Calculated properties

* AlCuPdRh [F-43m, No. 216], neutral Al antisite on the Rh site, 32-atom host supercell, chemical potentials taken from the elemental phases: PET-OMAD-S (machine-learned potential) E<sub>f</sub> 0.59 eV
* YMg<sub>6</sub>Ca<sub>2</sub> [P6/mmm, No. 191], neutral Ca antisite on the Mg site, 27-atom host supercell, chemical potentials taken from the elemental phases: TPSS (remark: doubtful: it includes the strain energy of another functional's geometry) E<sub>f</sub> 0.50 eV
* Y8GaSb3Te4 [R-3m], neutral Ga-on-Sb antisite, 32-atom cell, from the pure elements: r2SCAN E<sub>f</sub> 1.58 eV
* Co<sub>2</sub>BaP<sub>2</sub>O<sub>8</sub> [R-3, No. 148], neutral O vacancy (4-fold site), 52-atom host supercell, chemical potentials taken from the elemental phases: PBEsol (remark: doubtful) E<sub>f</sub> 4.31 eV
* Ag<sub>3</sub>Pd [Pmmn, No. 59], neutral Ag vacancy (site 1 of 2), Pd-rich case, periodic cell with 32 atoms: PET-OMat-S (machine-learned potential) E<sub>f</sub> 0.96 eV
* AuPt<sub>5</sub>Mg<sub>2</sub> [Pbam, No. 55], neutral Mg antisite on the Pt site (site 2 of 3), 32-atom host supercell, chemical potentials taken from the elemental phases: PET-OMAD-S (machine-learned potential) E<sub>f</sub> -0.74 eV
* Sc<sub>5</sub>NO<sub>5</sub> [C2/m, No. 12], neutral O vacancy (site 3 of 3), 33-atom host supercell, chemical potentials taken from the elemental phases: vdW-DF (remark: doubtful: it includes the strain energy of another functional's geometry) E<sub>f</sub> 7.09 eV
* MoZrCN [P3, No. 143], neutral Mo antisite on the Zr site (3-fold site), 36-atom host supercell, chemical potentials taken from the elemental phases: r2SCAN E<sub>f</sub> 0.88 eV